DFT results

Task: estimate the rev-vdW-DF2 result for the dissociation of MoO(NH)(OH)* into MoO(OH)* and NH* on Mo/N-terminated β-Mo$_{2}$N(001) (remark: this method missed its lab check).
Answer: forward activation barrier from the adsorbed reactant 0.86 eV

Task: estimate the RPBE//rev-vdW-DF2 result for SiH$_{3}$I* → SiH$_{3}$* + I* on the Si-terminated Mo$_{3}$Si(110) surface (remark: it probably has a faster way to split).
Answer: forward activation barrier from the adsorbed reactant 0.11 eV and apparent activation barrier, referenced to the gas-phase reactant -0.84 eV

Q: What does rev-vdW-DF2 give for the reaction MoO2(acac)2* → MoO2(CH3C(O)CHC(CH2)O)(acac)* + H* on Mo(321) (acac: acetylacetonate) (remark: this method missed its lab check)?
A: The forward activation barrier from the adsorbed reactant is 0.14 eV and the apparent activation barrier, referenced to the gas-phase reactant is -6.58 eV.

Task: estimate the rev-vdW-DF2 result for CHC(O)O(ads) → CO$_{2}$(ads) + CH(ads) on Ir(111) (remark: this method missed its lab check).
Answer: forward activation barrier from the adsorbed reactant 0.59 eV

Q: What does optB88-vdW//rev-vdW-DF2 give for the reaction Ru(MeCp)2* → Ru(MeCp)* + (MeCp)* on Ru(0001) (remark: the same calculation in rev-vdW-DF2 missed its lab check; the saddle is mainly another motion than the bond's breaking)?
A: The forward activation barrier from the adsorbed reactant is 1.27 eV and the apparent activation barrier, referenced to the gas-phase reactant is 0.00 eV.

Q: What does optB88-vdW//rev-vdW-DF2 give for SiCl$_{2}$* → SiCl* + Cl* on Rh(111) precovered with 7.9 CO/nm² (1.01 nm² of surface per periodic cell) (remark: the same calculation in rev-vdW-DF2 missed its lab check on clean surfaces' barriers)?
A: The forward activation barrier from the adsorbed reactant is 0.48 eV, the E$_{a}$ of the reverse step, with the products adsorbed apart as the reference is 0.52 eV and the ΔE$_{TS}$ relative to the clean surface (gas-phase reference for both) is 0.81 eV.

Q: What does RPBE//rev-vdW-DF2 give for the reaction Ti(CH3NCH2)(N(CH3)2)* → Ti(N(CH3)2)* + CH3NCH2* on Al-terminated Al3Ti(110) (remark: the program warned about an electronic state)?
A: The forward activation barrier from the adsorbed reactant is 1.60 eV.

Q: What does optB88-vdW//rev-vdW-DF2 give for the reaction Al(CH3)ClF* → AlClF* + CH3* on Al-terminated Al3Ta(110) (remark: the same calculation in rev-vdW-DF2 missed its lab check)?
A: The forward activation barrier from the adsorbed reactant is 0.91 eV and the apparent activation barrier, referenced to the gas-phase reactant is -1.15 eV.

Task: estimate the rev-vdW-DF2 result for the surface reaction OSiO* → SiO* + O* on the Si-terminated MnP-type RhSi(011) surface (axes b < a < c) (remark: this method missed its lab check).
Answer: forward activation barrier from the adsorbed reactant 1.28 eV

Q: What does r2SCAN+rVV10//rev-vdW-DF2 give for the reaction AlHBr$_{2}$(a) → AlHBr(a) + Br(a) on Al-terminated γ-TiAl(110) (remark: the same calculation in rev-vdW-DF2 missed its lab check; the slab's lower magnetic state isn't used)?
A: The forward activation barrier from the adsorbed reactant is 0.38 eV and the apparent activation barrier, referenced to the gas-phase reactant is -1.93 eV.

Q: What does RPBE//rev-vdW-DF2 give for the reaction acac* → CH3C(CH)O* + CH3CO* on Al/Co-terminated CoAl(110) (acac: acetylacetonate)?
A: The forward activation barrier from the adsorbed reactant is 0.48 eV.

Q: What does r2SCAN+rVV10//rev-vdW-DF2 give for the elementary step CH$_{3}$NH* + * → CH$_{3}$N* + H* on tetragonal MoSi$_{2}$(112) with Si termination (remark: the same calculation in rev-vdW-DF2 missed its lab check)?
A: The forward activation barrier from the adsorbed reactant is 1.65 eV.

Q: What does optB88-vdW//rev-vdW-DF2 give for the reaction CH2CNCH2* → CH2CN* + CH2* on Cu(111) (remark: the same calculation in rev-vdW-DF2 missed its lab check)?
A: The forward activation barrier from the adsorbed reactant is 1.38 eV.

Task: estimate the r2SCAN+rVV10//rev-vdW-DF2 result for SiBrCl$_{3}$* → SiBrCl$_{2}$* + Cl* on the Si-terminated NbSi$_{2}$(10-12) surface (remark: the same calculation in rev-vdW-DF2 missed its lab check).
Answer: forward activation barrier from the adsorbed reactant 0.50 eV and apparent activation barrier, referenced to the gas-phase reactant 0.05 eV

Q: What does optB88-vdW//rev-vdW-DF2 give for the reaction Pt(CH3)2(CO)2* → Pt(CH2)(CH3)(CO)2* + H* on Si-terminated PtSi(011) (axes b < a < c) (remark: the same calculation in rev-vdW-DF2 missed its lab check; the barrier may be too low, as DFT didn't follow the whole path; it probably has a faster way to split)?
A: The forward activation barrier from the adsorbed reactant is 0.75 eV and the apparent activation barrier, referenced to the gas-phase reactant is -0.68 eV.

Task: estimate the RPBE//rev-vdW-DF2 result for the surface reaction SiCl$_{3}$CH$_{3}$* → CH$_{3}$* + SiCl$_{3}$* on the Si termination of HfSi(210) indexed with b < c < a (remark: only an estimate, as no saddle converged; the reactant is unbound in this method, so this means little).
Answer: forward activation barrier from the adsorbed reactant 1.45 eV